DFT results

PBEsol run on Ruddlesden-Popper Sr3Fe2O6 (remark: not the ground state) finished: net magnetic moment = 0.76 μB/atom
mBEEF run on monoclinic Y6ScGaN8 (P2/m), neutral lithium interstitial, 32-atom supercell, referenced to the pure elements (remark: doubtful: it includes the strain energy of another functional's geometry) finished: formation energy = 0.38 eV
HSE06 run on MnNi5, (10-10)-oriented film, approximately 7 Å in thickness, {11-20}-oriented in the parent hexagonal frame, platinum in place of the outermost nickel (remark: doubtful) finished: work function = 4.91 eV
PBEsol run on orthorhombic Cd3S2Se (Immm), neutral vacancy on the sulfur sublattice, supercell size: 30 atoms finished: density of states within about 0.4 eV of the Fermi level = 0.127 states/eV per atom
HSE06 run on (11-20) rhombohedral Ge3C surface (R-3m), 7.3 Å thick layer finished: density of states within about 0.2 eV of the Fermi level = 0.216 states/eV per atom
PET-OMAD-S (machine-learned potential) run on MgCu2SnTe4 (P-42m), I substituting for Te, 1 in 16 finished: substitution energy = -0.11 eV
r2SCAN run on monoclinic B2Al8P2SbAs7 (Pm) finished: energy of mixing from BAl4PSb4 and BAl4PAs4 in the R3m structure = 30.19 meV/atom
PBEsol run on orthorhombic InGa5P6 (Pmm2), neutral vacancy on the phosphorus sublattice (site 1 of 4), supercell size: 24 atoms (remark: doubtful) finished: net spin moment of the cell = 0.196 μB, largest spin moment on one atom = 0.015 μB
PBEsol run on Hf2GeN (P63/mmc), O substituting for N, 1 in 8 finished: substitution energy = -0.50 eV
SevenNet-l3i5+D3(BJ) (machine-learned potential) run on orthorhombic WMoSSe3 (Pmm2), phosphorus atom occupying a sulfur lattice site, site fraction 1/8 finished: substitution energy = 0.91 eV
r2SCAN run on monoclinic Ca2TiVO6 (C2/m), neutral vacancy on the titanium sublattice, supercell size: 40 atoms finished: density of states within about 0.4 eV of the Fermi level = 0.000 states/eV per atom, net spin moment of the cell = 0.000 μB, largest spin moment on one atom = 0.000 μB
PBEsol run on tetragonal NbZnGa (P4/nmm) finished: volume = 15.3 Å³/atom